Calculated properties

bare alpha-Al$_2$O$_3$(0001), top Al atom (originally bonded to 3 O) carrying 3 Cl and 2 PEt3 (the surface has 3 H on its O atoms), cell area 1.37 nm² / r2SCAN+rVV10 (remark: a state may be metastable; crowded by its periodic images) / Bader atomic charge of Al: 2.38 e / summed ligand Bader charge: -2.37 e / Δz of the Al atom (positive outward): 3.63 Å / remaining surface coordination of the Al atom, ligands excluded: 0